At the HSE06-D3(BJ) on r2SCAN+rVV10 geometries level, a parallel bilayer of H-WTe2 on PtS2 in AbC CaC stacking (sites lettered from the bottom, anions in capitals, strained to a common lattice) (remark: not checked against measurements; sensitive to the layer spacing, which this method didn't relax) shows an energy relative to AbC AbA stacking of 157.46 meV per unit cell.